Simulation summary

1. amorphous SiO2 with 4.1 OH per nm², etch step (*O)3Si(OH) + H3PO4(g) → (*O)2Si(OH)(OPO(OH)2) + *OH (H3PO4 breaking the Si-O back bond), at the Si that starts bonded to O at 1.59, O at 1.62, O at 1.64 and O at 1.65 Å, whose 1.65 Å bond breaks, 1.45 nm² cell: r2SCAN+rVV10 (remark: one patch of a glass that a learned potential made; one site of one small amorphous model; the surface is metastable, as it has a lower form) theoretical E_gap (thin slab, incl. surface states, before reaction) 6.20 eV, theoretical thin-slab energy gap at the reaction saddle point, taking surface states into account 6.02 eV, theoretical energy gap Eg of the thin slab with its surface states after reaction, before product desorption 5.95 eV
2. Si(100)-(2×1):F with one F per dimer atom, etch step (*Si)2(*SiF)CF + HF(g) → (*Si)2CHF + *SiF2 (HF breaking the C-Si dimer bond; C in place of the reacting Si atom), computational cell spanning 1.18 nm² in the surface plane: HSE06-D3(BJ)//r2SCAN+rVV10 (remark: its k-points omit Γ, so the gap may be too wide) theoretical E_gap (thin slab, incl. surface states, before reaction) 1.84 eV, energy of the highest occupied state of the initial slab, referenced to vacuum -7.14 eV, position of the slab's lowest empty level prior to reaction, with the vacuum level set to zero -5.30 eV, theoretical thin-slab band gap including surface states after the reaction step and removal of any gaseous product 1.93 eV, E_HOMO of the reacted slab (E_vac = 0, any gas product removed) -7.03 eV, vacuum-referenced energy of the slab's lowest unoccupied state after reaction and desorption of any volatile product -5.10 eV
3. (0001) surface of β-Si3N4 terminated by NH2 (6.0 nm⁻²) and NH (6.0 nm⁻²), etch step (*N)2(*NH)SiF + PF5(g) → (*N)2SiF2···*NH(PF4) (PF5 adding across the Si-N back bond (to *NH)), computational cell spanning 1.50 nm² in the surface plane: HSE06-D3(BJ)//r2SCAN+rVV10 (remark: other bonds change too; the saddle covers only a later part of the step) theoretical thin-slab energy gap at the reaction saddle point, taking surface states into account 3.30 eV
4. amorphous Si2N2O with 1.7 NH2, 3.4 OH and 3.4 NH per nm², etch step (*NH)2(*O)SiF + HF(g) + H2O(g) → (*NH)2SiF2 + *OH + H2O(g) (HF breaking the Si-O back bond, with H2O as the proton's relay), at the Si that starts bonded to F at 1.59, O at 1.64, N at 1.69 and N at 1.71 Å, whose 1.64 Å bond breaks, 1.18 nm² cell: r2SCAN+rVV10 (remark: its edge-sharing tetrahedra may be unusually reactive; one patch of a glass that a learned potential made; one site of one small amorphous model; the surface is metastable, as it has a lower form) theoretical thin-slab band gap including surface states after the reaction step and removal of any gaseous product 4.45 eV
5. clean AlN(10-10) surface, etch step ClF3(g) → ClF (on 1 N) + 2 F (each on 1 Al) (ClF3 breaking its Cl-F bond), computational cell spanning 0.93 nm² in the surface plane: HSE06-D3(BJ)//r2SCAN+rVV10 theoretical E_gap (thin slab, incl. surface states, before reaction) 3.89 eV, energy of the highest occupied state of the initial slab, referenced to vacuum -6.34 eV, position of the slab's lowest empty level prior to reaction, with the vacuum level set to zero -2.45 eV, theoretical energy gap Eg of the thin slab with its surface states after reaction, before product desorption 1.83 eV
6. Ge(100)-(2×1), with one H on each dimer atom, etch step (*Ge)2(*GeH)GeH + HF(g) + H2O(g) → (*Ge)2GeHF + *GeH2 + H2O(g) (HF breaking the Ge-Ge dimer bond, with H2O as the proton's relay), 1.28 nm² cell: HSE06-D3(BJ)//r2SCAN+rVV10 (remark: its k-points omit Γ, so the gap may be too wide) theoretical E_gap (thin slab, incl. surface states, before reaction) 1.74 eV, energy of the highest occupied state of the initial slab, referenced to vacuum -5.11 eV, position of the slab's lowest empty level prior to reaction, with the vacuum level set to zero -3.37 eV, theoretical thin-slab energy gap at the reaction saddle point, taking surface states into account 1.77 eV, theoretical thin-slab band gap including surface states after the reaction step and removal of any gaseous product 1.85 eV, E_HOMO of the reacted slab (E_vac = 0, any gas product removed) -5.35 eV
7. (2×1)-reconstructed Si0.5Ge0.5(100) surface with each dimer atom terminated by one chlorine atom, etch step (*Ge)SiCl3 + *Ge-Cl → *Ge-*Ge + SiCl4(g), where the two that stay were already bonded before the step (SiCl4 leaving, with a neighbour's Cl; once the site has reacted with 2 HCl), at the Si atom initially coordinated to three Cl at 2.03, 2.03 and 2.04 Å and one Ge at 2.43 Å, breaking the 2.43 Å bond, 1.22 nm² supercell: HSE06-D3(BJ)//r2SCAN+rVV10 (remark: includes the strain of a crowded layer; its k-points omit Γ, so the gap may be too wide; may include the relief of strain in an etched pit; one random arrangement of the alloy) theoretical thin-slab band gap including surface states after the reaction step and removal of any gaseous product 1.16 eV, E_HOMO of the reacted slab (E_vac = 0, any gas product removed) -6.06 eV, vacuum-referenced energy of the slab's lowest unoccupied state after reaction and desorption of any volatile product -4.90 eV
8. clean alpha-Al2O3 (0001), etch step *Al + *OH + HBr(g) → *Al-Br + H2O(g) (HBr turning OH into H2O; once the site has reacted with 1 HBr), computational cell spanning 1.37 nm² in the surface plane: HSE06-D3(BJ)//r2SCAN+rVV10 theoretical E_gap (thin slab, incl. surface states, before reaction) 5.66 eV, energy of the highest occupied state of the initial slab, referenced to vacuum -7.54 eV, position of the slab's lowest empty level prior to reaction, with the vacuum level set to zero -1.88 eV, theoretical thin-slab energy gap at the reaction saddle point, taking surface states into account 5.68 eV, theoretical thin-slab band gap including surface states after the reaction step and removal of any gaseous product 4.90 eV, E_HOMO of the reacted slab (E_vac = 0, any gas product removed) -7.44 eV
9. otherwise clean GaN(11-20), reaction H2O(g) + H* → OH* + H2(g) (exchange with a surface group; the molecule's H atom bonds to the surface group's H atom, and the rest of the molecule stays on the surface) at a surface Ga atom, calculated in a cell of 1.14 square nanometers: HSE06-D3(BJ)//r2SCAN+rVV10 (remark: its k-points omit Γ, so the gap may be too wide) theoretical energy gap of the unreacted thin slab including surface states 3.53 eV, energy of the slab's highest occupied state with respect to vacuum prior to reaction -6.19 eV, slab ε_LUMO referenced to the vacuum level (before reaction) -2.67 eV, theoretical E_LUMO − E_HOMO of the thin slab in the TS configuration (surface states counted) 3.57 eV, theoretical thin-slab band gap including surface states after the reaction and removal of any gaseous product 3.59 eV, post-reaction HOMO level of the slab relative to E_vac (any gaseous by-product removed) -6.55 eV
10. fluorinated bixbyite Y2O3(111) at a bridging F coverage of 3.1 nm⁻², etch step HBr(g) → Br (on 3 Y) + H (on 1 O) (HBr splitting its H-Br bond, starting over Y and O), computational cell spanning 1.94 nm² in the surface plane: HSE06-D3(BJ)//r2SCAN+rVV10 theoretical E_gap (thin slab, incl. surface states, before reaction) 5.15 eV, energy of the highest occupied state of the initial slab, referenced to vacuum -6.79 eV, position of the slab's lowest empty level prior to reaction, with the vacuum level set to zero -1.63 eV, theoretical energy gap Eg of the thin slab with its surface states after reaction, before product desorption 5.20 eV
11. fluorinated β-Ga2O3(010), with 2.9 terminal F and 8.7 bridging F per nm², etch step HCl(g) → Cl (on 1 Ga) + H (on 1 F) (HCl splitting its H-Cl bond, starting over Ga and O), computational cell spanning 1.37 nm² in the surface plane: HSE06-D3(BJ)//r2SCAN+rVV10 (remark: the surface is metastable, as it has a lower form) theoretical E_gap (thin slab, incl. surface states, before reaction) 4.51 eV, energy of the highest occupied state of the initial slab, referenced to vacuum -9.85 eV, position of the slab's lowest empty level prior to reaction, with the vacuum level set to zero -5.34 eV
12. H-terminated Si(110), neutral Al atom on Si's site, calculated in a cell of 1.25 square nanometers: HSE06-D3(BJ)//r2SCAN+rVV10 (remark: its electronic state is in doubt; its k-points omit Γ, so the gap may be too wide) theoretical gap of the thin slab with its surface states (with Al in the third atomic layer) 0.13 eV, highest occupied level of the slab (with Al in the third atomic layer, relative to vacuum) -5.30 eV, lowest unoccupied level of the slab (with Al in the third atomic layer, relative to vacuum) -5.17 eV, theoretical gap of the thin slab with its surface states (with Al in the fourth atomic layer) 0.13 eV, highest occupied level of the slab (with Al in the fourth atomic layer, relative to vacuum) -5.20 eV, lowest unoccupied level of the slab (with Al in the fourth atomic layer, relative to vacuum) -5.07 eV